Computed values

Heusler Pd2LiGe | DFT-PBE | volume 14.1 Å³/atom
NbMoCo6 (space group P-6m2) | DFT-PBE | volume 11.8 Å³/atom